| Crystal | Symmetry | System | Theory | Remark | Result |
|---|---|---|---|---|---|
| a free-standing (100) film of 6 cation layers cut from monoclinic (P21/c) HfO2 | - | with 2 HF taken up on each face per 27 Å² cell | r2SCAN on r2SCAN+rVV10 geometries | not checked against measurements | surface energy (mean of both faces, relative to the crystal and free HF at 0 K) -0.8 J/m2; total energy referenced to the bulk monoclinic (P21/c) crystal and isolated HF molecules at T = 0 K -237.6 meV per cation; reaction energy per HF taken up by the bare film (negative if exothermic) -2.381 eV |
| unsupported 5-cation-layer ZrO₂ (110) slab cleaved from the cubic Fm-3m phase | - | adsorbate-free, no symmetry breaking allowed | r2SCAN+rVV10 | not checked against measurements; keeps its phase only while its symmetry is held | surface energy (mean of both faces) 1.8 J/m2; energy above the bulk monoclinic (P21/c) polymorph 978.7 meV per cation; E_rel with respect to the lowest minimum located for this film 97 meV per cation; abs(E_vac(top face) − E_vac(bottom face)) 0.00 eV |
| free-standing Hf₀.₅Zr₀.₅O₂ slab (parent phase: monoclinic P21/c, orientation: (011), cation layers: 3) | - | alternating Hf/Zr atomic layers, clean surfaces | r2SCAN+rVV10 | not checked against measurements | surface energy (mean of both faces) 2.0 J/m2; energy above the bulk monoclinic (P21/c) polymorph 1540.9 meV per cation; abs(E_vac(top face) − E_vac(bottom face)) 0.75 eV |
| IrSi(102) slab | No. 62 | outer planes as cut: Ir/Si/Ir/Si at depths of 0.0/0.6/0.9/1.0 Å, axes: 5.6 × 3.3 × 6.3 Å | r2SCAN+rVV10//rev-vdW-DF2 | not checked against measurements | surface energy 2.7 J/m2 |